At the r2SCAN+U level, NaCuPd₂F₈ [C2/m] shows a net magnetic moment μ of 0.0 μB/atom.